Computed values

Crystal & System & Theory & Remark & Result \\
\hline
neutral La atom interacting with a neutral Pb atom in vacuum & lowest electronic state found, head-on collision, vs. center-of-mass energy & scalar-relativistic CCSD(T) & not checked against measurements; lacks spin-orbit coupling, which matters here & minimum interatomic separation R$_{min}$ in a collision at 1 eV 2.286 Å; minimum interatomic separation R$_{min}$ in a collision at 30 eV 1.670 Å; minimum interatomic separation R$_{min}$ in a collision at 100 eV 1.340 Å \\
neutral Lu atom interacting with a neutral Re atom in vacuum & lowest electronic state found, head-on collision, vs. center-of-mass energy & scalar-relativistic Hartree-Fock & not checked against measurements & minimum interatomic separation R$_{min}$ in a collision at 300 eV 0.974 Å; minimum interatomic separation R$_{min}$ in a collision at 1000 eV 0.751 Å; minimum interatomic separation R$_{min}$ in a collision at 3000 eV 0.573 Å \\
neutral P atom interacting with a neutral Mn atom in vacuum & lowest electronic state found, head-on collision, vs. center-of-mass energy & scalar-relativistic CCSD(T) & not checked against measurements & minimum interatomic separation R$_{min}$ in a collision at 1 eV 1.739 Å; minimum interatomic separation R$_{min}$ in a collision at 3 eV 1.602 Å; minimum interatomic separation R$_{min}$ in a collision at 10 eV 1.395 Å; minimum interatomic separation R$_{min}$ in a collision at 100 eV 0.899 Å; minimum interatomic separation R$_{min}$ in a collision at 300 eV 0.685 Å; minimum interatomic separation R$_{min}$ in a collision at 1000 eV 0.4574 Å \\